Computed values

PBE0-D3(BJ)//ωB97X-D3(BJ) run on the gas-phase oxidative addition NbHCp2 + N2H4 → NbH(NH2)2Cp2 (remark: the same calculation in ωB97M-V missed its lab check on transition metals' reaction enthalpies) finished: enthalpy change of the reaction at 298 K = -178.6 kJ mol⁻¹
r²SCAN+rVV10//rev-vdW-DF2 run on elementary step Hf(NH3)I2* → Hf(NH3)I* + I* at the Hf/N-terminated (100) surface of HfN (remark: this method puts whole depositions too far uphill) finished: energy change of the surface reaction, each species adsorbed on its own = 0.31 eV
HSE06 run on bixbyite indium sesquioxide, Te_O center, net magnetization 1 μB (q = +5), 0 μB (q = +4) (remark: one charge is never the lowest (negative U); it has rearranged away from the named sites; an unsure charge correction; such barriers missed their lab check, and real ones can be far lower) finished: Marcus barrier for electron capture in charge state +5 = 0.37 eV
PBEsol on HSE06 geometries run on ordered Hf0.5Zr0.5O2 (Pc), Y_Hf–Ta_Hf, polar orthorhombic phase, Hf and Zr in alternate (001) planes, charge +1, spin 1/2, about C1 symmetry, nucleus: Zr with 7 O at 2.04 to 2.26 Å, 3.13 Å from the atom with the most spin (remark: a lower, rearranged state exists) finished: ⁹¹Zr quadrupole coupling constant CQ = 21.2 MHz, atomic spin population (Voronoi partitioning) = -0.006 electrons
PBEsol ΔSCF on r²SCAN+rVV10 geometries run on fluorinated m-HfO2(001) with 7.6 bridging F/nm², C atom (bonded to 3 F and C; C-F 1.31 to 1.42 Å, C-C 1.55 Å) of intact adsorbed hexafluoroacetylacetone (enol), coverage 0.95 × 10¹⁴ cm⁻² (remark: not checked against measurements; one of several forms of this termination; the surface is metastable, as it has a lower form; at best metastable, as a reacted form is lower) finished: C 1s photoelectron binding-energy shift ΔEb measured from the C of a free hexafluoroacetylacetone (Hhfac) molecule that is bonded to 3 F and C at heavy-atom distances of 1.34, 1.34, 1.34 and 1.52 Å = -0.69 eV
r²SCAN+rVV10//rev-vdW-DF2 run on reaction AlH2(N(CH3)3)* → AlH2* + N(CH3)3* on Al/Cu-terminated η2-CuAl(001) (axes b < c < a) (remark: this method puts whole depositions too far uphill) finished: energy change of the surface reaction, each species adsorbed on its own = 0.00 eV
PBEsol run on β-Si3N4(0001) with 6.0 NH2 and 6.0 NH per nm², band of the Si-N stretch of NH2 bonded to Si (mixed with the motion of the slab's own bonds; rock of NH2 bonded to Si; 7 modes per cell) at the reacting site after the step N-MoF5* + N2H4 → N-MoF4(NHNH2)* + HF (earlier: MoF6 binds at N-H and loses F as HF; one surface proton had also moved), 1.5 nm² cell (remark: the product may have lower forms) finished: mean internuclear distance r of the bonds taking part in the stretch = 1.718 Å
LAK on r²SCAN geometries run on a-InGaO (In:Ga = 1:2), O atom (bonded to 2 In and 1 Ga; 2.63 Å from the defect) at an O vacancy (charge 0; the missing O was bonded to 1 In and 2 Ga; nearest metals Ga at 1.6 Å, In at 1.7 Å, Ga at 1.9 Å, Ga at 3.0 Å and Ga at 3.4 Å) (remark: such values missed their lab check; a learned potential made the glass) finished: ¹⁷O quadrupole coupling constant (C_Q) = 5.25 MHz
RPBE//rev-vdW-DF2 run on reaction Cu(P(CH3)3)(Cp)* → Cu(cyclo[CCHCHCHCH])(P(CH3)3)* + H* on Al-terminated θ-CuAl2(001) precovered with 6.0 C2H5 per nm², surface cell area 1.83 nm² (remark: the barrier may be too high, as the path starts above the reactants' lowest state; the surface itself rearranges; the layer rearranges into a higher form than its reference, and a lower one may exist; the search may have missed a lower arrangement of the layer) finished: ETS − E(gas-phase reactant) = 4.31 eV
B3LYP-D4/C-PCM with no outer waters run on [TaO(C9H6NO)(OH)3]⁻ in aqueous solution, distorted octahedral, singlet, ligand bound by 1 phenolic O and 1 ring N; ligand, in any protonation state: 8-hydroxyquinolinate finished: highest normal-mode frequency (harmonic) = 3828 cm^-1
r²SCAN+rVV10 run on one B atom on free-standing monolayer 1H-MoS2 lacking two S atoms, one from each face and as near each other as possible, at the transition state for permeation (remark: bonds of the sheet break open) finished: total magnetic moment μ_tot (spin contribution) = 1 μ_B
HSE06 on r²SCAN geometries run on amorphous In-Zn oxide (In:Zn = 2:1), In atom (bonded to 6 O; 3.60 Å from the defect) at an O vacancy holding one H (charge +1; as H on metal; the missing O was bonded to 4 In; nearest metals In at 1.9 Å, In at 2.1 Å, In at 2.4 Å, In at 2.6 Å and In at 3.3 Å) (remark: such values missed their lab check, which had only other elements; a learned potential made the glass) finished: C_Q(¹¹⁵In) = -135 MHz
DD-RSH-CAM run on fluorite calcium difluoride, Re_Ca center (remark: a further charge may be stable; the carriers may be the host's own; a charge may not be stable) finished: maximum stable charge state = 4 e
DD-RSH-CAM run on ordered Mg0.125Zn0.875Se (F-43m), Pt_Zn center, alloy with ordered site occupancy, 4b crystallographic site with 4 adjacent selenium atoms, 2.47 Å away on average finished: emission bandwidth at 300 K for hole capture by a center of charge -1 = 0.27 eV
HSE06 on r²SCAN geometries run on amorphous In-Ga-Zn oxide (In:Ga:Zn = 2:1:3), Ga atom (bonded to 4 O; 2.75 Å from the defect) at an O vacancy holding two H (charge 0; as two H on metals; the missing O was bonded to 3 In and 1 Zn; nearest metals In at 2.0 Å, In at 2.1 Å, Zn at 2.5 Å, In at 2.6 Å and Zn at 3.2 Å) (remark: such values missed their lab check; a learned potential made the glass) finished: ⁷¹Ga quadrupolar coupling constant C_Q = 17.8 MHz
PBEsol on rescaled r²SCAN geometries run on Ti2N (P42/mnm), Br trapped at a vacancy of N, Br next to 6 Ti (remark: not checked against measurements) finished: Eb of interstitial Br to the vacancy (no ZPE, Eb > 0 for attraction) = 1.96 eV, vacancy trap binding energy for the bromine interstitial (attraction positive, r2SCAN ZPVE included) = 1.96 eV
HSE06 run on a Ga vacancy near the interface of Al2SiO5 on GaN(0001), 0.8 Å into the GaN from interface 1, the Ga face, (0001), of GaN against Al2SiO5, at a site bonded to 3 N + 1 O (remark: one site in one model; the defect moves or rebonds away from this site; includes a wider rearrangement of the stack; not converged with the cell's size; this method missed its lab check; includes rebonding) finished: ΔQ = (Σ mi ΔR_i²)^½ between charge states +3 and +1 = 17.9 amu^½ Å
PBEsol run on elemental tantalum (Ta) (Im-3m), randomly distributed Sn_Ta substitutional defects, defect-to-lattice-site ratio 3.0:100 finished: Fermi-level DOS per atom = 1.2 states/(eV atom)
r²SCAN+rVV10 run on amorphous SiO2 of ordinary density, built by bond switching, one HCl molecule, at one cell's bottleneck, centred 2.49 Å from the nearest atom of the undisturbed glass, closest contact H to O 2.55 Å (remark: the glass is a bond-switching model; the gas only turns or shifts at the saddle; the top is approximate, as no saddle converged) finished: hopping distance for the barrier crossing = 0.1 Å, max net atomic shift over the hop (glass atoms only) = 0.0 Å, hopping barrier for that one jump from its shallower minimum, using coarser settings = 0.65 eV, single-hop migration barrier from the deeper site (coarser settings) = 0.67 eV
LAK on r²SCAN geometries run on amorphous In-Ga-Zn oxide (In:Ga:Zn = 2:1:2), O atom (bonded to 3 In and 1 Zn; 3.76 Å from the defect) at interstitial H (charge -1; as a hydroxyl; nearest metals In at 2.6 Å, In at 2.7 Å, Ga at 2.7 Å, In at 2.8 Å and In at 3.0 Å) (remark: such values missed their lab check; a learned potential made the glass; it may ionize in a larger cell; metals trap two of the electrons, and in HSE06 such forms are almost never as stable as charge +1; includes a lasting rearrangement of the glass) finished: ¹⁷O quadrupole coupling constant (C_Q) = -2.84 MHz
PBE0-D3(BJ) on r²SCAN+rVV10 geometries run on amorphous organosilicate dielectric (SiCOH) averaging 0.33 methyl groups per silicon atom (simulated as Si30C10O55H30), reaction Si-O + CH3OH → Si-OCH3 + H-O of one molecule with one Si-O bond, for cleavage of one 1.62 Å bond selected for a low transition-state energy, where the attacked Si has 4 O neighbors and the departing O has 2 Si neighbors, with an Si–O–Si angle of 122° (remark: the same calculation in r2SCAN+rVV10 missed its lab check on reaction energies; the glass is a bond-switching model) finished: energy of the product minus that of the free molecule plus the empty glass = -0.27 eV
HSE06 (relaxed in HSE06) run on oxygen interstitial in low-density a-InGaZnO4 with a density of 4.75 g cm⁻³ (remark: a learned potential made the glass; not checked against measurements, and a related check on crystals missed) finished: standard deviation of the (-1/-2) charge transition level over sites = 0.20 eV, standard deviation over sites of the (-1/-2) transition level above the valence band maximum = 0.22 eV
RPBE//rev-vdW-DF2 run on loss of one O atom from adsorbed HCOOH to the Ru(0001) surface, leaving CHOH* and O*, at a CH2CHCHCH2 precoverage of 2.0 per nm², surface cell area 1.02 nm² (remark: an adsorbed state may be short-lived) finished: Ea of the reverse step, with the products adsorbed apart as the reference = 0.97 eV
HSE06 run on corundum (aluminium oxide), Ca_Al–C_Al, lowest-energy configuration for each charge state (remark: not checked against measurements) finished: (1-/2-) defect level above the top of the valence band = 5.39 eV, pressure coefficient of the energy separation from the VBM up to the (-1/-2) level = 15 meV/GPa, pressure coefficient of the depth of the (-1/-2) charge transition level below the conduction band edge = 36 meV/GPa